Compound & Symmetry & Functional & Result \\
\hline
C$_{12}$H$_{14}$N$_2$O$_7$S & #2 & r²SCAN+rVV10 & N 2p PDOS per atom integrated over occupied states 3.7; nitrogen 2p band centre (filled states only, valence band top at zero) -6.40 eV; S 3p PDOS per atom integrated over occupied states 1.5; sulfur 3p band centre (filled states only, valence band top at zero) -7.51 eV \\
LaFe2Ni3 & P6/mmm & r2SCAN & La 5d PDOS per atom integrated over occupied states 2.6; normalized first moment of the occupied La 5d projected density of states about E$_F$ -3.05 eV; La 4f PDOS per atom integrated over occupied states 0.2; normalized first moment of the occupied La 4f projected density of states about E$_F$ -2.02 eV; Fe 3d PDOS per atom integrated over occupied states 6.6; normalized first moment of the occupied Fe 3d projected density of states about E$_F$ -3.41 eV \\
Au2TiSn & P4/mmm & r2SCAN & Sn 5p PDOS per atom integrated over occupied states 3.0; normalized first moment of the occupied Sn 5p projected density of states about E$_F$ -3.76 eV \\
LiMn2(PO4)2·2H2O & P1 & r²SCAN+U & Mn 3d PDOS per atom integrated over occupied states 5.0; manganese 3d band centre (filled states only, valence band top at zero) -3.22 eV; H 1s PDOS per atom integrated over occupied states 0.4; hydrogen 1s band centre (filled states only, valence band top at zero) -8.70 eV; P 3p PDOS per atom integrated over occupied states 1.0; phosphorus 3p band centre (filled states only, valence band top at zero) -6.38 eV \\
lanthanum copper tin silicide (La$_2$Cu$_2$SnSi) & #187 & r2SCAN & La 5d PDOS per atom integrated over occupied states 2.0; normalized first moment of the occupied La 5d projected density of states about E$_F$ -2.46 eV; La 4f PDOS per atom integrated over occupied states 0.2; normalized first moment of the occupied La 4f projected density of states about E$_F$ -1.71 eV; Cu 3d PDOS per atom integrated over occupied states 9.7; normalized first moment of the occupied Cu 3d projected density of states about E$_F$ -3.28 eV \\
Y2Hf3Ge4 & P41212 & r2SCAN & Ge 4p PDOS per atom integrated over occupied states 3.0; normalized first moment of the occupied Ge 4p projected density of states about E$_F$ -2.82 eV \\
thallium neodymium sulfide (TlNdS$_2$) & #166 & r²SCAN+rVV10 & Tl 6s PDOS per atom integrated over occupied states 1.9; thallium 6s band centre (filled states only, valence band top at zero) -4.46 eV; Tl 6p PDOS per atom integrated over occupied states 0.9; Nd 5d PDOS per atom integrated over occupied states 1.8; S 3p PDOS per atom integrated over occupied states 4.7; sulfur 3p band centre (filled states only, valence band top at zero) -2.40 eV \\
T′-phase samarium cuprate & - & r²SCAN+U & Sm 5d PDOS per atom integrated over occupied states 1.3; samarium 5d band centre (filled states only, valence band top at zero) -2.43 eV; Cu 3d PDOS per atom integrated over occupied states 9.2; copper 3d band centre (filled states only, valence band top at zero) -3.88 eV; O 2p PDOS per atom integrated over occupied states 4.9; oxygen 2p band centre (filled states only, valence band top at zero) -1.93 eV \\